First-principles data

r2SCAN+rVV10 gives a free-standing (111) film of 2 cation layers cut from polar orthorhombic (Pca21) Hf0.5Zr0.5O2 (polar axis c, Hf and Zr in alternate planes, with 4 × (O replaced by 2 F) on each face per 45 Å² cell) (remark: not checked against measurements; it may have no barrier to the lower form; only metastable) an effective coordination number in cation layer 1, counted from the positively polarized surface of 6.7 and an effective coordination number in cation layer 2, counted from the positively polarized surface of 6.5.

r2SCAN+rVV10 gives a free-standing ($\bar{1}$01) slab of monoclinic (P21/c) ZrO$_2$ with 8 cation layers (with 3 × (O added as a peroxide) on each face per 35 Å² cell) (remark: not checked against measurements) an ECN of cation layer 1 from each surface, averaged over the two sides of 7.2, an ECN of cation layer 2 from each surface, averaged over the two sides of 7.1, an ECN of cation layer 3 from each surface, averaged over the two sides of 6.7 and an ECN of cation layer 4 from each surface, averaged over the two sides of 6.7.

r2SCAN+rVV10 gives a free-standing (111) film of 5 cation layers cut from monoclinic (P21/c) HfO2 (at +1.5% biaxial strain, bare) (remark: not checked against measurements) an ECN of cation layer 1 from each surface, averaged over the two sides of 5.5, an ECN of cation layer 2 from each surface, averaged over the two sides of 6.7 and an ECN of cation layer 3 from each surface, averaged over the two sides of 6.7.